Simulation summary

[r2SCAN] Au₂SnBi, slab model of the (001) surface, thickness ≈ 8 Å, indexed as {10-10} in the underlying hexagonal cell, Sb substituted for the outermost Bi: work function = 4.9 eV
[r2SCAN] cubic cerium monoxide (space group Fm3̄m), (110) surface, 12.2-Å-thick slab: work function = 2.5 eV
[HSE06] Heusler TiPd₂In, (110) surface, 9.0-Å-thick slab: work function = 4.1 eV
[PBEsol] NbW2AlN4 (space group P3m1), (11-20) surface, 7.5 Å film: work function = 3.8 eV
[WC] TiRu2Ge, (110) film, about 8 Å thick, with Pb for the outermost Ge: work function = 4.0 eV
[r²SCAN+SOC] rhombohedral Ti₂GaC (space group R3̄m), (112̄0) surface, 9.1-Å-thick slab: work function = 3.3 eV
[PBEsol] rhombohedral Ti₂Ru₃Sb₂ (space group R3m), (112̄0) surface, 8.7-Å-thick slab: work function = 4.1 eV
[PBEsol] MoSi2-type Ti2Pd (space group I4/mmm), (101) surface, 11.8 Å film: work function = 3.4 eV
[PBEsol] triclinic SnHgS₂ (space group P1̄), (110) surface, 9.2-Å-thick slab: work function = 4.8 eV
[r2SCAN] η-TiNi₃, (0001) surface, 14.4-Å-thick slab: work function = 5.1 eV
[vdW-DF3-opt2] ScNi2B2C (space group I4/mmm), (100) surface, 8.4 Å film: work function = 4.6 eV
[SG4] tetragonal Zr₄AuAg (space group P4/mmm), (110) surface, 9.2-Å-thick slab: work function = 3.7 eV